ωB97M-V//ωB97X-D3(BJ) gives the gas-phase dissociation RuH(hfac)(CO)2 → Ru(hfac)(CO)2 + H (hfac: hexafluoroacetylacetonato) (remark: not checked against measurements) a 0 K bond dissociation energy of 2.79 eV.
PBE0-D3(BJ)//ωB97X-D3(BJ) predicts that the gas-phase dissociation TeMe(OtBu) → TeMe + OtBu (remark: not checked against measurements) has a 0 K bond dissociation energy of 2.08 eV.
ωB97M-V//ωB97X-D3(BJ) predicts that the gas-phase dissociation LaH(OiPr)2 → La(OiPr)2 + H (remark: not checked against measurements) has a 0 K bond dissociation energy of 2.88 eV.
PBE0-D3(BJ)//ωB97X-D3(BJ) gives Mn(SiH3)(CO)4 → Mn(CO)4 + SiH3 (gas phase) (remark: not checked against measurements; a ground state's spin is unsure) a 0 K bond dissociation energy of 2.41 eV.
B2GP-PLYP-D3(BJ)//ωB97X-D3(BJ) gives the gas-phase dissociation PH2(hmds) → PH2 + hmds (hmds: bis(trimethylsilyl)amido) (remark: not checked against measurements) a 0 K bond dissociation energy of 3.41 eV.
CCSD(T)//ωB97X-D3(BJ) predicts that the gas-phase dissociation PCl2(NEt2) → PCl(NEt2) + Cl (remark: not checked against measurements) has a 0 K bond dissociation energy of 3.48 eV.
ωB97M-V//ωB97X-D3(BJ) predicts that the vapor-phase elimination of atomic Cl from VCl3(NiPr2) to give VCl2(NiPr2) (remark: not checked against measurements) has a 0 K bond dissociation energy of 3.09 eV.
r2SCAN-D4//ωB97X-D3(BJ) predicts that the gas-phase dissociation Hf(iPr)(NMe2)3 → Hf(NMe2)3 + iPr (remark: not checked against measurements) has a 0 K bond dissociation energy of 2.75 eV.
ωB97M-V//ωB97X-D3(BJ) predicts that the gas-phase dissociation AsMe2(OiPr) → AsMe2 + OiPr (remark: not checked against measurements) has a 0 K bond dissociation energy of 3.11 eV.
r2SCAN-D4//ωB97X-D3(BJ) gives the gas-phase dissociation PdMe2(PMe3) → PdMe2 + PMe3 (remark: not checked against measurements) a 0 K bond dissociation energy of 1.40 eV.
r2SCAN-D4//ωB97X-D3(BJ) gives the gas-phase dissociation Rh(iPr-amd)(C2H4) → Rh(C2H4) + iPr-amd (iPr-amd: N,N'-diisopropylacetamidinato) (remark: not checked against measurements) a 0 K bond dissociation energy of 3.24 eV.
CCSD(T)//ωB97X-D3(BJ) predicts that the vapor-phase elimination of atomic Cl from ZnCl(OAc) to give Zn(OAc) (remark: not checked against measurements) has a 0 K bond dissociation energy of 4.51 eV.
r2SCAN-D4//ωB97X-D3(BJ) predicts that the gas-phase dissociation Ru(vtms)(CO)4 → Ru(vtms)(CO)3 + CO (vtms: vinyltrimethylsilane) (remark: not checked against measurements) has a 0 K bond dissociation energy of 1.40 eV.
CCSD(T)//ωB97X-D3(BJ) predicts that the gas-phase dissociation InMe(OSiMe3) → InMe + OSiMe3 (remark: not checked against measurements) has a 0 K bond dissociation energy of 2.74 eV.
PBE0-D3(BJ)//ωB97X-D3(BJ) gives the gas-phase dissociation PtMe3(NH2) → PtMe2(NH2) + CH3 (remark: not checked against measurements) a 0 K bond dissociation energy of 1.93 eV.
r2SCAN-D4//ωB97X-D3(BJ) gives the gas-phase dissociation YCl2(OtBu) → YCl(OtBu) + Cl (remark: not checked against measurements) a 0 K bond dissociation energy of 5.28 eV.